Simulation summary

* PtBa₄ (space group P2/m): r2SCAN+rVV10 unscreened plasma frequency 1.91 eV, Fermi-surface rms average of vF 3.89 ×10⁵ m/s, ρ0λ product 55.3 ×10⁻¹⁶ Ω m², lowest Drude plasma frequency 1.55 eV, max. plasma freq. 2.25 eV, ρλ product along the best axis 39.7 ×10⁻¹⁶ Ω m²